DFT results

## HfLa₂Pt₄Sc₂Zr in C222, sheared by +2.25% between the [100] and [001] axes
r²SCAN+SOC results
density of states within about 0.2 eV of the Fermi energy: 0.811 states/eV per atom

## SnTe₂ in P6₃mc
LDA results
density of states within about 0.2 eV of the Fermi energy: 0.481 states/eV per atom

## AlHf₅Hg₄ in P4/mmm
r2SCAN results
density of states within about 0.2 eV of the Fermi energy: 0.772 states/eV per atom

## CGaV₂ MAX phase
HSE12 results
density of states within about 0.2 eV of the Fermi energy: 0.374 states/eV per atom

## Hf₃PdPtZr₃ in R3
r2SCAN results
density of states within about 0.2 eV of the Fermi energy: 1.076 states/eV per atom
isotropic shear modulus μ (Hill approximation): 30.00 GPa
isotropic Young's modulus in the Voigt–Reuss–Hill (VRH) scheme: 83.81 GPa
elastic tensor component C11: 173.4 GPa
elastic tensor component C12: 109.6 GPa
elastic tensor component C13: 123.5 GPa

## Cu₃Li in Pm3̄m
r2SCAN results
density of states within about 0.2 eV of the Fermi energy: 0.309 states/eV per atom

## YCd4 in Pmma
HSE06 results
density of states within about 0.2 eV of the Fermi energy: 0.369 states/eV per atom

## Co₂IrSi₅Ti in P3m1, (0001) in-plane biaxial strain of +1%, no out-of-plane cell relaxation
PBEsol results
density of states within about 0.2 eV of the Fermi energy: 0.542 states/eV per atom
strain energy Es: 3.066 meV per atom
average in-plane normal stress (+ tensile, − compressive): 3.839 GPa

## C₂Mo₃N₂Ta in R3̄m, in the Zr₃TaC₂N₂ lattice
BLYP results
density of states within about 0.2 eV of the Fermi energy: 0.822 states/eV per atom

## BaO₆Rh₂ in P3̄1m
HSE06 results
remark: doubtful: the average over energy may be far from the value at the Fermi level itself, and can even change the other way
density of states within about 0.2 eV of the Fermi energy: 0.118 states/eV per atom

## AuCNb₂ in P6₃/mmc, ε_biax = +3% in the (112̄0) plane
MS2 results
density of states within about 0.2 eV of the Fermi energy: 0.535 states/eV per atom

## BaRu2SbP in I4mm
BLYP results
density of states within about 0.2 eV of the Fermi energy: 0.420 states/eV per atom

## HgIr₇ in Fm3̄m, ε_biax = -1.5% in the (111) plane
MS2 results
density of states within about 0.2 eV of the Fermi energy: 0.971 states/eV per atom
strain energy Es: 15.14 meV per atom
average in-plane normal stress (+ tensile, − compressive): -11.41 GPa

## Al₂Cr₄FeO in P3̄m1
TASK results
density of states within about 0.2 eV of the Fermi energy: 0.758 states/eV per atom
DOS spin polarization near EF: 29.92 %
largest single-site spin moment (m_max): 2.620 μB

## Ba4PdCuZn2 in P-6m2
rVV10+SOC results
density of states within about 0.2 eV of the Fermi energy: 0.905 states/eV per atom

## Ge2S2SeTe in Pm
LAK results
density of states within about 0.2 eV of the Fermi energy: 0.239 states/eV per atom